Simulation summary

## SiH₂I₂* → SiHI₂* + H* on tetragonal MoSi₂(112), Si-terminated, 1.8 C₆H₆ nm⁻² precoverage, slab area 1.65 × 10⁻¹⁴ cm² per cell
harmonic transition-state theory on rev-vdW-DF2 results
remark: this method missed its lab check on clean surfaces' barriers; an adsorbed state may be short-lived
log10(k_rev/s⁻¹) at 300 °C, per site at unit coverages: 2.2

## CH₃N* → CH₃* + N* on θ-CuAl₂(101) (Al/Cu-terminated)
harmonic transition-state theory on optB88-vdW//rev-vdW-DF2 results
remark: the same calculation in rev-vdW-DF2 missed its lab check on barriers; the surface itself rearranges; a lower minimum than the products' lies just after the saddle
log10(k_rev/s⁻¹) at 300 °C, per site at unit coverages: -8.3

## surface step H₂* → 2 H* over Al-terminated RuAl(100) carrying 5.6 I per nm², slab area 1.07 × 10⁻¹⁴ cm² per cell
harmonic transition-state theory on r2SCAN+rVV10//rev-vdW-DF2 results
remark: the same calculation in rev-vdW-DF2 missed its lab check on clean surfaces' barriers
log10(k_rev/s⁻¹) at 300 °C, per site at unit coverages: 0.4
decadic logarithm of the reactive sticking coefficient at 300 °C in the absence of blocking by the layer: -9.2

## SiHCl₃* → SiHCl₂* + Cl* on the Ni-terminated δ-Ni₂Si(100) surface (b < a < c setting) with 13.4 Si/nm² preadsorbed, slab area 1.05 × 10⁻¹⁴ cm² per cell
harmonic transition-state theory on r2SCAN+rVV10//rev-vdW-DF2 results
remark: the same calculation in rev-vdW-DF2 missed its lab check on clean surfaces' barriers; the surface itself rearranges
log10(k_rev/s⁻¹) at 300 °C, per site at unit coverages: -8.4

## reaction Rh(EtCp)(chd)* → Rh(cyclo[CH2CHCHCHCHCH])(EtCp)* + H* on Rh(111), chd: 1,3-cyclohexadiene
harmonic transition-state theory on rev-vdW-DF2 results
remark: this method missed its lab check on barriers; an adsorbate's ring lies on the surface, and has nearly left its metal
log10(k_rev/s⁻¹) at 300 °C, per site at unit coverages: -13.0

## loss of one Cl atom from adsorbed Al(CH₃)₃Cl to the surface, forming Al(CH₃)₃* and Cl*, on Al-terminated NiAl(100)
harmonic transition-state theory on r2SCAN+rVV10//rev-vdW-DF2 results
remark: the same calculation in rev-vdW-DF2 missed its lab check on barriers
log10(k_rev/s⁻¹) at 300 °C, per site at unit coverages: 9.7

## the reaction BHBr2* → BBr2* + H* on W(110)
harmonic transition-state theory on r2SCAN+rVV10//rev-vdW-DF2 results
remark: the same calculation in rev-vdW-DF2 missed its lab check on barriers
log10(k_rev/s⁻¹) at 300 °C, per site at unit coverages: 7.6

## reaction HN(CH3)2* → N(CH3)2* + H* on Al-terminated γ-TiAl(110) precovered with 8.8 C per nm², slab area 1.37 × 10⁻¹⁴ cm² per cell
harmonic transition-state theory on RPBE//rev-vdW-DF2 results
remark: the surface itself rearranges; the layer rearranges into a lower form than its reference; an adsorbed state may be short-lived; the layer has a lower arrangement that the search missed; counts from the reactant's rearranged layer; may include a further rebuilding of the surface; the layer is metastable
log10(k_rev/s⁻¹) at 300 °C, per site at unit coverages: 3.3